First-principles data

crystal; space group; system; theory; result
ordered Zr0.5Ti0.5S1.5Se0.5; P3m1, No. 156; +1.8% [1-100]/[0001] shear strain; rev-vdW-DF2; "strain energy per atom 0.260 meV/atom; τ 0.223 GPa"
marcasite-type RuSb2; -; (001)-plane biaxial strain: -2%; PBEsol; "strain energy per atom 19.00 meV/atom; average in-plane stress (tensile positive) -7.448 GPa"
InGaAlN3; P3m1, No. 156; (0001)-plane biaxial strain: +1.5%; PET-OMat-S (machine-learned potential); "strain energy per atom 5.601 meV/atom; average in-plane stress (tensile positive) 4.520 GPa"
Pt10HgPbSi2; Pmmm, No. 47; (100)-plane biaxial strain: -0.5%; PET-OMat-S (machine-learned potential); "strain energy per atom 0.414 meV/atom; average in-plane stress (tensile positive) -0.838 GPa"